Simulation summary

Crystal  Case  Theory  Remark  ¹⁷O quadrupolar coupling constant C_Q [MHz]
amorphous InGaZnO4 of low density (5.53 g/cm³)  O atom (bonded to 1 In and 2 Zn; 1.56 Å from the defect) at interstitial H (charge -1; as a hydroxyl; nearest metals Ga at 2.4 Å, Ga at 2.5 Å, Zn at 2.5 Å, Zn at 2.7 Å and In at 2.9 Å)  HSE06 on r2SCAN geometries  such values missed their lab check; a learned potential made the glass; metals trap two of the electrons, and in HSE06 such forms are almost never as stable as charge +1; includes a lasting rearrangement of the glass  3.43